We ran DFT-r2SCAN on YPdAl<sub>5</sub> (No. 123) and found that its bulk elastic modulus is 96 GPa.
When hexagonal Ni<sub>3</sub>In is calculated with MACE-MPA-0 (machine-learned potential), the bulk elastic modulus is 151 GPa.